PBEsol on HSE06 geometries gives a chromium dopant on a gallium site in wurtzite GaN (charge +1, spin 1, about C3v symmetry, nucleus: Ga with 4 N at 1.93 to 1.99 Å, 3.2 Å from the atom with the most spin, mean of 6 alike) (remark: the isotropic part lacks core polarization) an A_iso(⁶⁹Ga) of 33.7 MHz and a ⁶⁹Ga anisotropic hyperfine parameter b (A∥ = a + 2b) of 1.93 MHz.
HSE06 gives a manganese dopant on a gallium site in InGaZnO4 in P2/m (Ga and Zn ordered in rows, charge +1, spin 3/2, about Cs symmetry, nucleus: Ga with 5 O at 1.86 to 2.17 Å, 3.36 Å from the atom with the most spin, mean of 2 alike) (remark: the isotropic part lacks core polarization) an A_iso(⁶⁹Ga) of 21.8 MHz and a ⁶⁹Ga anisotropic hyperfine parameter b (A∥ = a + 2b) of 1.33 MHz.
r²SCAN on HSE06 geometries predicts that N on O's site next to N on O's site in beta-Ga2O3 in C2/m (charge +1, spin 1/2, on the O site with 3 Ga at a mean 1.87 Å and the O site with 3 Ga at a mean 1.87 Å, about C2h symmetry, nucleus: Ga with 4 O at 1.83 to 1.86 Å, 4.16 Å from the atom with the most spin, mean of 4 alike) (remark: this charge is never the stable one; the isotropic part lacks core polarization; in a test radical the isotropic part was over 25% off the all-electron value) has an A_iso(⁶⁹Ga) of -3.25 MHz and a ⁶⁹Ga anisotropic hyperfine parameter b (A∥ = a + 2b) of 0.20 MHz.